Simulation summary

At the r2SCAN level, Ni₃Ta₂Se₈ (Pbam) shows a net moment of 0.00 μB/atom. According to r2SCAN, WTaB(130) surface (Cmcm) has a work function of 4.14 eV. At the r2SCAN level, ordered Zr₀.₈Ti₀.₂N (I4/m) shows a volume of 11.6 Å³/atom. At the r2SCAN level, Pd₂CaAs (Pnma) shows a density of 7.35 g/cm³, an energy above competing phases of -6 meV/atom, a cohesive energy of 4.15 eV/atom and a states at Fermi level of 0.40 per eV per atom. At the HSE06, of the electrons alone, at long wavelengths level, Ti₁₂Li₂O₂₅ (P1) shows a birefringence of 0.214 and a refractive index of 2.095. According to r2SCAN+rVV10, Al₄SiC₄ (P6₃mc) has a lattice thermal conductivity in its best direction at 300 K by the Boltzmann equation in r2SCAN of 33.59 W/(m K) and a rise in the lattice thermal conductivity in r2SCAN with dispersion forces at 300 K with one isotope of each element of 0.85 %. According to AMSET without the carriers' screening of phonons (r2SCAN's bands fitted to HSE06's, with spin-orbit coupling), tristrontium aluminate (I4/mmm) has a share of polar phonons in the pure crystal's scattering of electrons at 900 K of 100 %, a ratio of the best axis's peak power factor with electrons at 900 K by AMSET to the worst axis's at that doping of 1000, a peak power factor with electrons at 900 K by AMSET along the best axis of 3.8 μW/(cm K²), a conductivity with 10¹⁹ electrons per cm³ at 900 K by AMSET of 4 S/cm and a mobility with 10¹⁹ electrons per cm³ at 900 K by AMSET of 3 cm²/(V s). According to PBEsol, Sr₄Se₃ (R3̄m) has a shear modulus of 18 GPa and a Young's modulus of 46 GPa. At the r2SCAN level, VCu₃Te₃Se (R3m) shows a volume of 24.8 Å³/atom. At the HSE06 level, SnCdTl₂S₄ (I4̄2m) shows a complexity factor of the electrons in HSE06 of 1.1, an electron mass in HSE06, in the lightest direction of 0.29 mₑ, an electron mass in HSE06, in the heaviest direction of 0.61 mₑ, a least vertical distance from the electrons' band to the next, near its edge, in HSE06 of 1.71 eV, an assured complexity factor of the electrons in HSE06 of 1.1 and an assured density-of-states mass of the electrons in HSE06 of 0.46 mₑ. At the r2SCAN+U level, MnTaO4 (P-1) shows a net moment of 0.00 μB/atom. According to r2SCAN+rVV10, HgBaS₂ (Pmc2₁) has a net moment of 0.00 μB/atom.